Compound	Symmetry	Theory	Remark	E$_{f}$ [eV/atom]
ZrMoSi2C4	P3m1	PBEsol	-	0.11
cubic Sc$_{2}$Ni$_{2}$Se$_{7}$	Fd$\bar{3}$m, no. 227	PBEsol	-	-0.84
orthorhombic Cu$_{2}$CdSiSe$_{2}$Te$_{2}$	Fmm2, no. 42	HSE06	-	-0.40
tetragonal Fe$_{2}$Ni$_{12}$InGa	I4/mmm, no. 139	PET-OMat-S (machine-learned potential)	-	-0.12
H2Pb2O3	P-3m1	LDA	-	-1.21
Mo2SSeTe2	R3m, #160	r²SCAN+D3(BJ)	-	-0.56
orthorhombic Hf$_{4}$FeCu$_{3}$	Pmmm, no. 47	PET-OMat-S (machine-learned potential)	-	-0.17
tetragonal YCo$_{2}$B$_{2}$	I4/mmm, no. 139	RPA@PBEsol	doubtful: it includes the strain energy of another functional's geometry	-0.51
monoclinic Cu$_{2}$HgGeSeTe$_{3}$	Cm, no. 8	HSE06	doubtful: it includes the strain energy of another functional's geometry	-0.25
cubic Cs$_{2}$SiH$_{6}$	Fm$\bar{3}$m, no. 225	MS2	-	-0.31
Cs2YScTe4	P-3m1	LDA	doubtful: it includes the strain energy of another functional's geometry	-1.33
monoclinic PbHgSeTe	P2/m, no. 10	PET-OMat-S (machine-learned potential)	-	-0.22
rhombohedral Ga$_{4}$Al$_{3}$Sb$_{2}$As$_{5}$	R3m, no. 160	r2SCAN	-	-0.41
PbZn3S3Te	R3m	LDA	doubtful: it includes the strain energy of another functional's geometry	-0.56
orthorhombic Cs$_{8}$AgAuBr$_{6}$	Immm, no. 71	HSE06	-	-1.49
monoclinic Zr$_{3}$RuSi$_{3}$	C2/m, no. 12	PBEsol	-	-0.99
tetragonal FeIr$_{3}$	I4/mmm, no. 139	SevenNet-l3i5 (machine-learned potential)	-	-0.02
tetragonal Ti$_{2}$TaNbNi$_{2}$Al$_{10}$	I4/mmm, no. 139	r2SCAN	doubtful: it includes the strain energy of another functional's geometry	-0.31
trigonal Hf$_{3}$Mo$_{2}$Se$_{9}$Te	P3m1, no. 156	r²SCAN+rVV10	-	-1.03
monoclinic Ti$_{2}$ZrSiGe$_{5}$	C2, no. 5	PBEsol	-	-0.54
tetragonal MnFe$_{7}$	I4/mmm, no. 139	BEEF-vdW	doubtful: it includes the strain energy of another functional's geometry	0.06
cubic Ni$_{2}$CuIn	Fm$\bar{3}$m, no. 225	r2SCAN	-	-0.04
rhombohedral InTlF$_{6}$	R$\bar{3}$, no. 148	LDA	doubtful: it includes the strain energy of another functional's geometry	-2.31
hexagonal Ag$_{3}$InSn$_{2}$	P6/mmm, no. 191	PBEsol	-	0.03